Computed values

DFT (r2SCAN) predicts that the Sn_Ti defect in HfTiN2 [Pmmn] (1-in-8 replacement) has an a of 3.136 Å, a b lattice parameter of 4.429 Å, a c lattice constant of 6.228 Å, an average distance from the impurity site to the 6 nearest atoms of 2.195 Å and an atomic volume change ΔΩ/Ω_0 of 1.766 %.
DFT (r2SCAN) gives Al substituting for Ge in Li2PbGeS4 [I-42m] (1 in 4) an a of 6.461 Å, a c lattice constant of 8.017 Å, an average distance from the impurity site to the 4 nearest atoms of 2.241 Å and an atomic volume change ΔΩ/Ω_0 of 0.111 %.
DFT (PBE) predicts that the I_Se defect (site 2 of 3) in Zn2SeTe [P3m1] (1-in-9 replacement) has an a of 4.262 Å, a c lattice constant of 20.89 Å, an average distance from the impurity site to the 4 nearest atoms of 2.929 Å and an atomic volume change ΔΩ/Ω_0 of 3.137 %.
DFT (r2SCAN) gives Hf substituting for Ti in TiTaC2 [Pmmn] (1 in 8) an a of 3.128 Å, a b lattice parameter of 4.419 Å, a c lattice constant of 6.247 Å, an average distance from the impurity site to the 6 nearest atoms of 2.243 Å and an atomic volume change ΔΩ/Ω_0 of 1.349 %.